{"compound": "Cs2YbP2O7", "space_group": "Cm", "method": "HSE06 hybrid DFT", "theoretical direct band gap [eV]": 2.33, "theoretical SOC-corrected band gap [eV]": 1.72, "theoretical lowest direct bandgap including spin-orbit interaction [eV]": 1.72}
{"compound": "Na3LiZnFeO6", "space_group": "C2", "method": "HSE06 hybrid DFT", "theoretical direct band gap [eV]": 1.24}
{"compound": "KV2O4(SeO3)", "space_group": "Pnma", "method": "HSE06 hybrid DFT", "theoretical direct band gap [eV]": 3.43}
{"compound": "C11H15NO4", "space_group": "P21", "method": "HSE06 hybrid DFT", "theoretical direct band gap [eV]": 4.49, "theoretical SOC-corrected band gap [eV]": 4.47}
{"compound": "ZnGeO3", "space_group": "C2/c", "method": "HSE06 hybrid DFT", "theoretical direct band gap [eV]": 4.03, "theoretical SOC-corrected band gap [eV]": 3.87}
{"compound": "Tl2CeUS4", "space_group": "P2/m", "method": "HSE06 hybrid DFT", "theoretical direct band gap [eV]": 1.48}
{"compound": "Pt2SnSe6", "space_group": "C2/m", "method": "HSE06 hybrid DFT", "theoretical direct band gap [eV]": 1.60, "theoretical SOC-corrected band gap [eV]": 0.97, "theoretical lowest direct bandgap including spin-orbit interaction [eV]": 1.58}
{"compound": "K2Co(SeO4)2·2H2O", "space_group": "P-1", "method": "HSE06 hybrid DFT", "theoretical direct band gap [eV]": 4.62}
{"compound": "SrCaZn2F8", "space_group": "I-4", "method": "r2SCAN meta-GGA", "theoretical direct band gap [eV]": 5.87}
{"compound": "RbInBiH", "space_group": "R3m", "method": "HSE06 hybrid DFT", "theoretical direct band gap [eV]": 0.47, "theoretical SOC-corrected band gap [eV]": 0.00}
{"compound": "BaCrO4", "space_group": "Cmcm", "measured": "BaCrO4 (Pnma): band gap 2.63 eV", "method": "HSE06 hybrid DFT", "theoretical direct band gap [eV]": 4.07, "theoretical SOC-corrected band gap [eV]": 4.07}
{"compound": "Cs2NaTlCl4", "space_group": "P2/m", "method": "HSE06 hybrid DFT", "theoretical direct band gap [eV]": 4.69, "theoretical SOC-corrected band gap [eV]": 4.37, "theoretical lowest direct bandgap including spin-orbit interaction [eV]": 4.52}
{"compound": "SrY2PdO5", "space_group": "P4/mbm", "method": "r2SCAN meta-GGA", "theoretical direct band gap [eV]": 2.78}
{"compound": "Ba3CuNb2O9", "space_group": "C2/m", "method": "HSE06 hybrid DFT", "theoretical direct band gap [eV]": 3.62}
{"compound": "Ac3SbN2", "space_group": "Cmcm", "method": "HSE06 hybrid DFT", "theoretical direct band gap [eV]": 1.58, "theoretical SOC-corrected band gap [eV]": 1.39, "theoretical lowest direct bandgap including spin-orbit interaction [eV]": 1.44}
{"compound": "Y2Si4CN6", "space_group": "P21/c", "method": "HSE06 hybrid DFT", "theoretical direct band gap [eV]": 4.38, "theoretical SOC-corrected band gap [eV]": 4.35}